Calculated properties

[LDA] Sn3Ge4 (R-3m, No. 166), arsenic substitutional on germanium (As_{Ge}) (site 2 of 4), sublattice concentration 1/24: density of states within about 0.4 eV of the Fermi level = 0.142 states/eV per atom
[AM05] GaInCa2PN (Imm2, No. 44): theoretical band gap = 0.00 eV
[GGA-PBEsol] lautite (CuAsS) (Pnma, No. 62), lead substitutional on arsenic (Pb_{As}), sublattice concentration 1/16: substitution energy = 0.19 eV
[optB88-vdW] Sr5BiAs2 (I4/mcm), neutral Sr vacancy (4-fold site), 32-atom cell: density of states within about 0.4 eV of the Fermi level = 0.264 states/eV per atom
[vdW-DF3-opt2] Cs3ClBr2 (P-3m1, No. 164) (remark: doubtful): hole mass (harmonic mean over directions) = 2.132 m_e
[HSE06+D3] silicon monotelluride (Cmc21, No. 36), two-dimensional structure, 1 ML: theoretical smallest direct gap = 1.175 eV
[GGA-PBEsol] Ni2Pt2CoSi4 (P3m1, No. 156): elastic constant C33 = 247.3 GPa, elastic constant C44 = 4.56 GPa, Poisson's ratio (Hill average) = 0.427
[HSE] HfCu2BaSe4(001) slab (I222, No. 23), film 8.5 angstroms in thickness: mean distance to the nearest neighbour = 2.476 Å, distance between the film's outermost nuclei = 7.687 Å, shortest distance between two atoms = 2.301 Å
[HSE] HfCu2SSe2 (C2/m, No. 12): theoretical band gap = 1.54 eV
[GGA-PBEsol] MoRh2Cu (I4/mmm), neutral Mo vacancy, 32-atom cell, from the pure elements: defect formation energy = 3.11 eV
[HSE] Au2SnSb2 (R-3m), (0001) surface, 8.0 Å film (remark: doubtful: it includes the strain energy of another functional's geometry): surface energy = 0.69 J/m²
[GGA-PBEsol] RbFr4Br5(010) slab (Immm, No. 71), film 14.5 angstroms in thickness: electron affinity = 1.74 eV